DFT results

tetragonal Zn3IrSr (P4/nmm, No. 129) | r²SCAN | V_zz(Ir) -11.4 ×10²¹ V/m² | EFG asymmetry parameter η at the Ir site 0.00
LaAuSb2 (P4/nmm) | HSE06 + SOC | intrinsic Seebeck coefficient at 300 K -12 uV/K | intrinsic Seebeck coefficient at 600 K -21 uV/K | intrinsic Seebeck coefficient at 900 K -25 uV/K
cubic PbTlCaNa (F-43m, No. 216) | r²SCAN | density of states at the Fermi energy including spin-orbit interaction 0.07 per eV per atom
monoclinic ZrCrTe4 (P2/m, No. 10) | r2SCAN + SOC | magnetocrystalline anisotropy constant 0.083 MJ/m³ | magneto-crystalline anisotropy energy E_MCA 0.089 meV per magnetic atom
monoclinic NbCuO3 (C2/m, No. 12), Cu_i, growth conditions most conducive to defect formation | r2SCAN with HSE06 band edges (remark: further charges may be stable) | formation energy in the +2 charge state with the Fermi level at the valence band maximum -0.22 eV | formation energy in the +1 charge state with the Fermi level at the valence band maximum -0.39 eV
Ru on AlGaN2(10-10) | r2SCAN with HSE06 band edges (remark: this method failed its lab check) | p-SBH 2.00 eV
orthorhombic Mn2WB4 (Immm, No. 71), neutral Va_Mn, Mn-rich | r²SCAN (remark: ends as W on Mn's site beside a vacancy of W) | total magnetic moment change ΔM 0.7 μB
CrFe2B4 (Immm) | r2SCAN + SOC | magnetocrystalline anisotropy constant 0.084 MJ/m³ | magneto-crystalline anisotropy energy E_MCA 0.0097 meV per magnetic atom